First-principles data

Crystal & Space group & Case & Theory & Remark & Result \\
\hline
clean β-Si$_{3}$N$_{4}$(0001) slab & - & O atom (in C5MoO5; bonded to C, and to Si of the surface; O-C 1.35 Å, O-surface Si 1.66 Å) of reacted Mo(CO)6 (split into C5MoO5 (on N and Si) and CO (on N and Si)), coverage 0.67 per nm² & HSE06 ΔSCF on r²SCAN+rVV10 geometries & not checked against measurements; the surface is metastable, as it has a lower form; other products may be lower & ΔE$_{B}$(O 1s) vs. O bonded to C in gas-phase molybdenum hexacarbonyl -1.60 eV \\
alpha-SnO & P4/nmm & (In$_{\mathrm{Sn}}$–Vac$_{\mathrm{O}}$) defect complex, charge -1, atom: O with 3 Sn at 2.17 to 2.19 Å and 1 In at 2.38 Å, 2.4 Å from the defect & PBEsol ΔSCF on r²SCAN geometries & such values missed their lab check & O 1s core-level shift relative to the perfect crystal -0.35 eV \\
a-GaZnO (Ga:Zn = 2:1) & - & O atom (neighbours Ga at 1.85 Å (which has 4 O), Ga at 1.86 Å (4 O), Zn at 1.99 Å (4 O)), defect-free, quenched sample 8 & r²SCAN ΔSCF & not checked against measurements; a learned potential made the glass & E$_{B}$(O 1s) − ⟨E$_{B}$(O 1s, defect-free film)⟩ 0.09 eV \\
a-GaZnO (Ga:Zn = 5:1) & - & O atom (neighbours Ga at 1.84 Å (which has 4 O), Ga at 1.87 Å (4 O), Ga at 1.88 Å (5 O); 1.93 Å from the defect) at an O vacancy (charge +2; the missing O was bonded to 3 Ga; nearest metals Ga at 2.0 Å, Ga at 2.1 Å, Ga at 2.7 Å, Ga at 2.9 Å and Ga at 3.3 Å) & HSE06 ΔSCF on r²SCAN geometries & not checked against measurements; a learned potential made the glass; includes a lasting rearrangement of the glass; without the cell's charged background, about 0.2 eV higher per unit of positive charge & E$_{B}$(O 1s) − ⟨E$_{B}$(O 1s, defect-free film)⟩ 0.63 eV \\
amorphous In-Ga oxide (In:Ga = 1:2) & - & O atom (neighbours Ga at 1.91 Å (which has 5 O), In at 2.07 Å (5 O), In at 2.15 Å (7 O)), defect-free, quenched sample 3 & r²SCAN ΔSCF & not checked against measurements; a learned potential made the glass & E$_{B}$(O 1s) − ⟨E$_{B}$(O 1s, defect-free film)⟩ -0.87 eV \\
monoclinic Ga$_{2}$O$_{3}$ & - & (In$_{\mathrm{Ga}}$–Sn$_{\mathrm{Ga}}$) defect complex, charge +1, on the Ga site with 6 O at 1.94 to 2.07 Å, atom: O with 2 Ga at 1.89 to 2.12 Å, 1 Sn at 2.10 Å and 1 In at 2.19 Å, 2.1 Å from the defect & r²SCAN ΔSCF & such values missed their lab check & O 1s BE shift referenced to the same crystallographic site in the pristine host 0.63 eV; O 1s BE shift referenced to the mean over O sites in the pristine host 0.74 eV; O 1s initial-state CLS vs. the equivalent site in defect-free bulk 0.68 eV; screening contribution to the O 1s binding-energy shift with respect to the corresponding site in the pristine crystal -0.05 eV \\
amorphous indium gallium zinc oxide with an atomic ratio of In:Ga:Zn = 2:1:3 & - & O atom (neighbours Zn at 1.90 Å (which has 4 O), Zn at 1.97 Å (4 O), Zn at 1.99 Å (4 O), In at 2.17 Å (5 O); 2.78 Å from the defect) at an O vacancy holding one H (charge -1; as H on metal; the missing O was bonded to 1 In, 1 Ga and 1 Zn; nearest metals Zn at 1.7 Å, Ga at 1.7 Å, In at 2.3 Å, In at 2.8 Å and Zn at 3.2 Å) & LAK ΔSCF on r²SCAN geometries & not checked against measurements; a learned potential made the glass; it may ionize in a larger cell; metals trap two of the electrons, and in HSE06 such forms are almost never as stable as charge +1; without the cell's charged background, about 0.2 eV higher per unit of positive charge & E$_{B}$(O 1s) − ⟨E$_{B}$(O 1s, defect-free film)⟩ -0.48 eV \\
SiO$_{2}$-capped Si$_{0.5}$Ge$_{0.5}$(001) pseudomorphically strained to silicon & - & O atom (bonded to 2 Si at 1.65 Å with an angle of 127°; 2.5 Å from the defect's centre; 1.4 Å into the Si0.5Ge0.5 from the interface) at interstitial H (charge 0; spin moment 1 μB; 0.6 Å into the amorphous SiO2 from the interface) in a stack & r²SCAN ΔSCF on HSE06 geometries & atoms' shifts narrowly missed their lab check; one small model of the interface; the alloy is an ordered stand-in; the mean of any spin-split line; includes a wider rearrangement of the stack; includes this model's interface dipole & O 1s CLS vs. mean BE inside defect-free a-SiO$_{2}$ -1.34 eV \\
amorphous indium gallium zinc oxide with an atomic ratio of In:Ga:Zn = 1:2:1 & - & O atom (neighbours Ga at 1.82 Å (which has 4 O), Ga at 1.86 Å (4 O), In at 2.18 Å (5 O)), defect-free, quenched sample 5 & HSE06 ΔSCF on r²SCAN geometries & not checked against measurements; a learned potential made the glass & E$_{B}$(O 1s) − ⟨E$_{B}$(O 1s, defect-free film)⟩ 0.48 eV \\
amorphous ZrO2 on amorphous Al2O3 & - & O atom (bonded to 4 Zr at 2.15 to 2.33 Å; 2.3 Å from the defect's centre; 5.9 Å into the amorphous ZrO2 from the interface) at an O vacancy (charge 0; 5.7 Å into the amorphous ZrO2 from the interface) in a stack & r²SCAN ΔSCF on HSE06 geometries & atoms' shifts narrowly missed their lab check; one small model of the interface; includes a wider rearrangement of the stack & O 1s CLS vs. mean BE inside defect-free a-ZrO$_{2}$ 0.45 eV \\
clean (10$\bar{1}$0)-oriented AlN surface & - & O atom (in C12H10Co2O6; bonded to C, and to Al of the surface; O-C 1.19 Å, O-surface Al 2.02 Å) of reacted dicobalt hexacarbonyl tert-butylacetylene (rearranged), coverage 0.59 per nm² & r²SCAN ΔSCF on r²SCAN+rVV10 geometries & not checked against measurements; other products may be lower; less sure, as electrons probably drifted into a level that the hole pulls down & core-level O 1s binding-energy shift (relative to O bonded to C in gaseous CCTBA) -0.79 eV; final-state (screening) part of the O 1s shift (relative to O bonded to C in gaseous CCTBA) -1.37 eV \\
hydroxylated (001) surface of anatase TiO$_{2}$ with 4.7 terminal OH groups per nm² & - & O atom (bonded to C, and to Ti of the surface) of intact adsorbed EtCOOH, coverage 0.78 per nm² & PBEsol ΔSCF on r²SCAN+rVV10 geometries & not checked against measurements; the real surface's full reconstruction is left out & gas-phase-referenced O 1s CLS (EtCOOH, O bonded to C) -0.40 eV \\
hydroxylated α-Al$_{2}$O$_{3}$(0001) termination with 15.3 μ-OH/nm² & - & O atom (in a molecule with no bond to the surface; bonded to C; one of 3 alike) of intact adsorbed tricarbonyl(2,3-dimethylbutadiene)ruthenium, coverage 0.73 per nm² & HSE06 ΔSCF on r²SCAN+rVV10 geometries & not checked against measurements & core-level O 1s binding-energy shift (relative to O bonded to C in gaseous Ru(dmbd)(CO)3) -1.16 eV \\
amorphous HfO$_{2}$ film on amorphous In$_{2}$O$_{3}$ & - & O atom (bonded to 3 Hf at 2.06 to 2.40 Å; 1.9 Å from the defect's centre; 1.6 Å into the amorphous HfO2 from the interface) at an O vacancy (charge +2; at the interface) in a stack & HSE06 ΔSCF & atoms' shifts narrowly missed their lab check; one small model of the interface; includes a wider rearrangement of the stack; includes this model's interface dipole & O 1s CLS vs. mean BE inside defect-free a-In$_{2}$O$_{3}$ 0.66 eV \\
amorphous indium gallium zinc oxide with an atomic ratio of In:Ga:Zn = 5:1:3 & - & O atom (of a hydroxyl; neighbours In at 2.20 Å (which has 5 O), In at 2.21 Å (6 O), Zn at 2.38 Å (5 O); H at 0.965 Å; 0.97 Å from the defect) at interstitial H (charge -1; as a hydroxyl; nearest metals Zn at 2.6 Å, Zn at 2.6 Å, In at 2.6 Å, In at 2.6 Å and Ga at 2.7 Å) & HSE06 ΔSCF on r²SCAN geometries & a learned potential made the glass; metals trap two of the electrons, and in HSE06 such forms are almost never as stable as charge +1; includes a lasting rearrangement of the glass; without the cell's charged background, about 0.2 eV higher per unit of positive charge & E$_{B}$(O 1s) − ⟨E$_{B}$(O 1s, defect-free film)⟩ 1.24 eV \\
HfO$_{2}$-on-silicon system with (001) substrate orientation & - & O atom (bonded to 3 Hf at 2.05 to 2.28 Å; 4.0 Å from the defect's centre; 2.8 Å into the amorphous HfO2 from the interface) at an O vacancy with added 2 H (charge 0; at the interface) in a stack & HSE06 ΔSCF & atoms' shifts narrowly missed their lab check; one small model of the interface & O 1s CLS vs. the same atom with the defect absent -0.01 eV \\
a-InGaO (In:Ga = 1:5) & - & O atom (neighbours Ga at 1.88 Å (which has 5 O), Ga at 1.92 Å (5 O), Ga at 1.92 Å (5 O)), defect-free, quenched sample 7 & r²SCAN ΔSCF & not checked against measurements; a learned potential made the glass & E$_{B}$(O 1s) − ⟨E$_{B}$(O 1s, defect-free film)⟩ -0.35 eV \\
amorphous Al2O3 on bixbyite In2O3(001) & - & O atom (bonded to 2 Al at 1.70 to 1.72 Å with an angle of 132°; 2.9 Å from the defect's centre; 4.7 Å into the amorphous Al2O3 from the interface) at an O vacancy (charge +2; 1.9 Å into the amorphous Al2O3 from the interface) in a stack & r²SCAN ΔSCF on HSE06 geometries & atoms' shifts narrowly missed their lab check; one small model of the interface; includes a wider rearrangement of the stack; includes this model's interface dipole & core-level O 1s binding-energy shift (relative to the mean line inside the bixbyite In2O3 without the defect) -0.03 eV \\
SiO2 on 4H-SiC(11-20) & - & O atom (bonded to 1 H at 1.00 Å, 1 C at 1.49 Å and 1 Si at 1.90 Å; bonded to the added H; 0.6 Å into the amorphous SiO2 from the interface) at an O vacancy with added H (charge +1; 0.7 Å into the amorphous SiO2 from the interface) in a stack & r²SCAN ΔSCF on HSE06 geometries & atoms' shifts narrowly missed their lab check; one small model of the interface; the passivant doesn't stay bonded at the defect & O 1s CLS vs. mean BE inside defect-free a-SiO$_{2}$ 2.15 eV \\
α-cristobalite SiO$_{2}$(101) surface with 4.9 single silanol groups per nm² & - & O atom (in C4FeO4; bonded to C; O-C 1.15 Å; one of 2 alike) of the adsorbed product of the step Fe(CO)5 → Fe(CO)4* + CO, coverage 0.61 per nm² & PBEsol ΔSCF on r²SCAN+rVV10 geometries & not checked against measurements; the product may have lower forms; less sure, as electrons probably drifted into a level that the hole pulls down & ΔBE O 1s vs. gaseous Fe(CO)$_{5}$ reference averaged over 5 O atoms bonded to C -1.50 eV \\
clean (110)-oriented GaAs surface & - & O atom (bonded to Ga and As of the surface; accepting an H bond from O) of reacted H2O2 (split into H2O (on Ga) and O (on As and Ga)), coverage 0.74 per nm² & PBEsol ΔSCF on r²SCAN+rVV10 geometries & not checked against measurements; other products may be lower & O 1s core-level shift with respect to O bound to H and another O in gaseous H$_{2}$O$_{2}$ -5.68 eV \\
amorphous HfO$_{2}$ film on amorphous In$_{3}$GaZn$_{2}$O$_{8}$ & - & O atom (bonded to 1 H at 1.01 Å, 1 Zn at 1.99 Å and 2 In at 2.21 to 2.29 Å; bonded to the added H; 4.0 Å into the amorphous In3GaZn2O8 from the interface) at interstitial H (charge +1; 3.2 Å into the amorphous In3GaZn2O8 from the interface) in a stack & HSE06 ΔSCF & atoms' shifts narrowly missed their lab check; one small model of the interface & O 1s CLS vs. mean BE inside defect-free a-In$_{3}$GaZn$_{2}$O$_{8}$ 1.31 eV \\
a-InZnO (In:Zn = 1:2) & - & O atom (neighbours Zn at 1.96 Å (which has 4 O), Zn at 2.09 Å (4 O), Zn at 2.10 Å (4 O), In at 2.21 Å (5 O); 3.03 Å from the defect) at an O vacancy (charge +2; the missing O was bonded to 4 Zn; nearest metals Zn at 2.0 Å, Zn at 2.4 Å, Zn at 2.8 Å, Zn at 2.8 Å and Zn at 3.1 Å) & LAK ΔSCF on r²SCAN geometries & not checked against measurements; a learned potential made the glass; includes a lasting rearrangement of the glass; without the cell's charged background, about 0.2 eV higher per unit of positive charge & E$_{B}$(O 1s) − ⟨E$_{B}$(O 1s, defect-free film)⟩ 0.32 eV \\
clean m-HfO$_{2}$($\bar{1}$11) & - & O atom (bonded to C and Al, and to Hf of the surface) of intact adsorbed AlMe2(OiPr), coverage 0.76 per nm² & PBEsol ΔSCF on r²SCAN+rVV10 geometries & not checked against measurements & ΔBE(O 1s) vs. O bonded to C and Al in AlMe2(OiPr)(g) 0.11 eV \\